DFT results

SnHfPb₂O₆ [P4/mmm, #123], at p = 5 GPa by PBEsol -> conduction-band effective mass 0.27 m0
In₄YN₅ [I4/m, #87] by r²SCAN -> conduction-band effective mass 0.13 m0
SnWO5 [Cc], at 4 GPa by MS2 -> conduction-band effective mass 1.31 m0
TiZr₂SiO₈ [I-4m2, #119] by mBJ -> conduction-band effective mass 1.86 m0
SnSe [Cmcm, #63], -1% [100] uniaxial strain by vdW-DF-C09 (remark: doubtful: the gap is so narrow that the bands may be inverted) -> conduction-band effective mass 0.19 m0
V₂CaO₆ [C2/m, #12] by PBEsol+U (remark: doubtful) -> conduction-band effective mass 4.35 m0
ordered Cd₀.₇₅Hg₀.₂₅S₀.₅Se₀.₅ [Pmm2, #25], (100) in-plane biaxial strain of -0.75% by PBEsol -> conduction-band effective mass 0.04 m0
Mg2SnGeO6 [R3], +1% biaxial strain in the (11-20) plane by PBE -> conduction-band effective mass 0.31 m0
HfSiC₂ [P3m1, #156] by rSCAN -> conduction-band effective mass 0.78 m0
GeSi5C6 [P3m1], on the lattice of SnSi5C6 by GFN1-xTB (tight binding) -> conduction-band effective mass 0.71 m0
ordered Hg₀.₅Zn₀.₅S [P2, #3], +2.4% [001] uniaxial strain by r²SCAN -> conduction-band effective mass 0.14 m0
ordered Sc₀.₄In₀.₄Al₀.₂N [Imm2, #44] by LDA (remark: doubtful) -> conduction-band effective mass 0.18 m0
Ti₂BiLiO₆ [R3, #146], (0001) in-plane biaxial strain of +2% by PBE (remark: doubtful) -> conduction-band effective mass 0.99 m0
PbGe₃Se₄ [Cm, #8] by r²SCAN -> conduction-band effective mass 0.16 m0
ordered Cd₀.₅Zn₀.₅Al₂O₄ [F-43m, #216], +4.5% strain along [110], no Poisson relaxation by PBE -> conduction-band effective mass 0.29 m0
TiSiO₄ [Cmmm, #65] by revPBE -> conduction-band effective mass 0.81 m0
In2GaAlSe6 [Cm] by PBEsol -> conduction-band effective mass 0.23 m0
ordered FeGa₁.₅Al₁.₅ [P2/m, #10], (001) in-plane biaxial strain of +1% by PBE (remark: doubtful) -> conduction-band effective mass 0.98 m0
ordered Sn₀.₁₂₅Si₀.₈₇₅ [I-42m, #121] by LDA -> conduction-band effective mass 0.26 m0
NaBaZrBiO6 [F-43m] by LDA -> conduction-band effective mass 0.35 m0
ordered W₀.₅Mo₀.₅SSe [P-6m2, #187] by PBE -> conduction-band effective mass 0.51 m0
MgPbSeTe [P3m1, #156] by PBE -> conduction-band effective mass 0.39 m0
ordered Sr₀.₅Ca₀.₅TiO₃ [P4/mmm, #123], same cell size and shape as BaCaTi₂O₆ by optB86b-vdW -> conduction-band effective mass 0.58 m0
SnZrPb₂O₆ [Pmm2, #25] by r²SCAN -> conduction-band effective mass 0.35 m0